First-principles data

compound  space group  case  functional  remark  result
β-ZrSi  Cmcm  Au substituting for Si, 1 in 12  r2SCAN+rVV10  -  substitution energy 0.91 eV
CuZnAs  Cmc2_1, #36  S-for-As substitution, 1 out of 8  MS1  doubtful: it includes the strain energy of another functional's geometry  substitution energy 0.40 eV
K2MnI5  I4mm, #107  (100) face, slab thickness = 12.5 Å  GGA-PBEsol  -  magnetic moment 0.50 μB/atom
Sr2Rh4Sn3Sb  C222, #21  -  r²SCAN  -  lattice constant a 6.472 Å; lattice constant b 6.476 Å; lattice constant c 10.59 Å